r2SCAN+rVV10//rev-vdW-DF2 run on RuH(PF2)2(PF3)(ads) on Ru(0001) (remark: the same calculation in rev-vdW-DF2 missed its lab check) finished: formation energy (against Ru(s), HF(g), PH3(g) and H2(g)) = -9.15 eV
r2SCAN+rVV10//rev-vdW-DF2 run on adsorbed Mo(N(CH3)2) on Mo(321) (remark: the same calculation in rev-vdW-DF2 missed its lab check) finished: formation energy (against Mo(s), CH4(g), NH3(g) and H2(g)) = 1.04 eV